Computed values

LiHfRhPb in F-43m by optB88-vdW -> lowest zone-center optical phonon frequency (negative if imaginary) 121.4 cm⁻¹
Mn2 Ni5 Pd3 in P4/mmm by MACE-MPA-0 (machine-learned potential) -> lowest zone-center optical phonon frequency (negative if imaginary) 60.33 cm⁻¹
Co4 Nb1 Pt1 in F-43m by DFT-LDA -> lowest zone-center optical phonon frequency (negative if imaginary) 83.05 cm⁻¹
C1 Pb1 Y2 in P6_3/mmc by HISS -> lowest zone-center optical phonon frequency (negative if imaginary) 43.14 cm⁻¹
Ti5Fe4Au in P4/mmm by SevenNet-0 (machine-learned potential) -> lowest zone-center optical phonon frequency (negative if imaginary) 33.96 cm⁻¹
zinc monosulfide (ZnS) in P3m1 by r2SCAN meta-GGA -> lowest zone-center optical phonon frequency (negative if imaginary) 12.10 cm⁻¹
Cd2Pb in Fm-3m by r2SCAN meta-GGA -> lowest zone-center optical phonon frequency (negative if imaginary) 77.19 cm⁻¹
Co1 Nb2 Ni1 Si2 in R-3m by PET-OMat-S (machine-learned potential) -> lowest zone-center optical phonon frequency (negative if imaginary) 82.96 cm⁻¹
Hf4BP3 in Pm-3m by SevenNet-0 (machine-learned potential) -> lowest zone-center optical phonon frequency (negative if imaginary) -39.47 cm⁻¹
Au1 Pt1 Sn6 in R-3 by r2SCAN meta-GGA -> lowest zone-center optical phonon frequency (negative if imaginary) 36.36 cm⁻¹
wurtzite CdO in P63mc, -2% uniaxial strain along [11-20] by AM05 -> lowest zone-center optical phonon frequency (negative if imaginary) 53.75 cm⁻¹
ZrNi2As2 in I4/mmm by DFT (PBEsol) -> lowest zone-center optical phonon frequency (negative if imaginary) 113.9 cm⁻¹, reflectance R at λ = 589 nm 53.20 %, refractive index n (λ = 589 nm) 2.934, optical constant k at λ = 589 nm 3.098, refractive index n (λ = 193 nm) 1.798, optical constant k at λ = 193 nm 2.217
Cs1 Se4 Ta1 Tl2 in I-42m by PET-OMat-S (machine-learned potential) -> lowest zone-center optical phonon frequency (negative if imaginary) 25.38 cm⁻¹
Ti2Co3Zn in R-3m by BEEF-vdW -> lowest zone-center optical phonon frequency (negative if imaginary) -74.23 cm⁻¹
C12H12O4 in C2/m by rVV10 -> lowest zone-center optical phonon frequency (negative if imaginary) 33.81 cm⁻¹
Au2 Ga2 Mg2 Ti1 in R-3m by PET-MAD-S 1.6 (machine-learned potential) -> lowest zone-center optical phonon frequency (negative if imaginary) 69.41 cm⁻¹
C1 I1 N1 in Pmmn, P = 1.5 GPa by optB88-vdW -> lowest zone-center optical phonon frequency (negative if imaginary) 58.97 cm⁻¹
Pd3 Si1 in Pm-3m by SG4 -> lowest zone-center optical phonon frequency (negative if imaginary) 54.97 cm⁻¹
α-trilithium nitride by AM05 -> lowest zone-center optical phonon frequency (negative if imaginary) -82.15 cm⁻¹
Ga1 La2 Te1 in R-3m by PET-MAD-S 1.6 (machine-learned potential) -> lowest zone-center optical phonon frequency (negative if imaginary) 83.65 cm⁻¹
Fe1 Ge3 Ir4 La2 in P-4m2 by r2SCAN meta-GGA (remark: not the ground state) -> lowest zone-center optical phonon frequency (negative if imaginary) 62.31 cm⁻¹
plutonium antimonide (PuSb) in P6_3/mmc by MACE-MPA-0 (machine-learned potential) -> lowest zone-center optical phonon frequency (negative if imaginary) 68.00 cm⁻¹
Ni2SbPO8 in Imm2 by DFT (PBEsol) -> lowest zone-center optical phonon frequency (negative if imaginary) 73.49 cm⁻¹
PdO2F2 in P-1 by SevenNet-0+D3(BJ) (machine-learned potential) -> lowest zone-center optical phonon frequency (negative if imaginary) 62.89 cm⁻¹